DFT results

[r²SCAN+rVV10] restructured, hydroxylated tetragonal-phase SrTiO3(001) slab, SrO-terminated, with OH bridging pairs of Sr and lattice OH, with 5.0 HCl per square nanometre adsorbed, 1.21 nm² cell (remark: a rebuilt layer, which a real surface needn't reach): avg. Bader partial charge prior to modification, surface O binding 1 added H = -1.33 e, mean atoms-in-molecules (AIM) Bader charge after the modification for surface O having 1 added H in its coordination shell = -1.29 e, mean length of the intact back bonds to Sr, Ti before the modification (surface O bonded to 1 H of the added atoms) = 2.344 Å, mean length of the intact back bonds to Sr, Ti after the modification (surface O bonded to 1 H of the added atoms) = 2.481 Å
[r²SCAN with half a core hole] amorphous indium gallium zinc oxide with an atomic ratio of In:Ga:Zn = 3:2:1, O atom (of a hydroxyl; neighbours Ga at 1.97 Å (which has 5 O), In at 2.22 Å (6 O), In at 2.47 Å (6 O); H at 0.975 Å; 0.97 Å from the defect) at interstitial H (charge +1; as a hydroxyl; nearest metals Ga at 2.4 Å, In at 2.6 Å, Ga at 2.7 Å, Ga at 2.7 Å and In at 3.2 Å), 1 eV broadening, energy scale calibrated to ZnO's measured peak (remark: such values missed their lab check; a learned potential made the glass): O K-edge XANES onset energy at σ = 0.25 Mb = 533.63 eV, normalized first moment of the O K-edge XAS spectrum over 528–548 eV = 540.22 eV, energy of the 1st of 3 peaks in the oxygen K-edge X-ray absorption spectrum = 538.3 eV, absorption peak position E_peak at the O K edge (peak 2 of 3) = 539.9 eV, position of the 3rd of 3 oxygen K-edge X-ray absorption peaks = 542.0 eV
[PBEsol ΔSCF on r²SCAN+rVV10 geometries] amorphous SiO2 with 4.1 F per nm², surface O atom (bonded to Si, and to Mo of the adsorbate; 0.4 Å below the adsorbate-free surface's top heavy atom) beside reacted Mo(NMe2)4 (inserted into a surface Si-O bond), coverage 0.69 per nm² (remark: its lab check passed, but had no case like this; one small patch, and a learned potential made the glass; the surface is metastable, as it has a lower form; other products may be lower): O 1s BE (vs. E_vac of the adsorbate-free surface, one-point calibration to experiment) = 535.85 eV, O 1s CLS relative to the substrate component = -2.93 eV
[HSE06] vacant Ga site near the interface of Al2O3 on a GaAs(001) substrate with Ga termination, 0.1 Å into the GaAs from interface 1, the upper cation-terminated (001) face of GaAs against Al2O3, at a site bonded to 2 As + 3 O (remark: one site in one model; includes a wider rearrangement of the stack; not converged with the cell's size; this method missed its lab check): defect effective U parameter centered on charge state -1 = 0.85 eV, defect effective U parameter centered on charge state -2 = -0.31 eV
[HSE06] argutite (GeO2), substitutional phosphorus impurity at the oxygen site (P_O): nearest-neighbor P-O distance (charge state +7) = 1.52 Å, displacement of P from the lattice site in charge state +7 = 1.67 Å
[r²SCAN] Ag (Fm-3m), Cu migration by the vacancy mechanism, on Ag's site, paired with a vacancy of Ag: net atomic charge of Cu from Bader analysis, lowest-energy state = 0.11 e, magnetic moment of the copper atom in the minimum-energy configuration = 0 Bohr magnetons, ground-state relaxation volume = -11.0 Å^3, shortest Cu–Ag interatomic distance in the most stable configuration = 2.84 Å
[rev-vdW-DF2//r²SCAN+rVV10] 4H-SiC(0001) surface with each topmost Si atom terminated by one H atom, etch step (*C)3Si• + Br2(g) → (*C)3SiBr + Br(g) (the dangling bond taking Br from Br2), 0.98 nm² cell (remark: not checked against measurements; on the hexagonally stacked one of this polytype's two terraces): desorption energy of the gas-phase product = 0.45 eV
[ωB97M-V/SMD//B3LYP-D4 with no outer waters and a literature proton hydration energy] aqueous-phase deprotonation reaction [Bi(C2HO4)(H2O)6]²⁺ → [Bi(C2O4)(H2O)6]⁺ + H⁺, ligand, in any protonation state: oxalate (remark: this method missed its lab check; the method's mean absolute error on like measurements is 4.1 log units): pKa (25 °C) = -5.9, standard-state reaction Gibbs free energy (25 °C) = -33.9 kJ mol⁻¹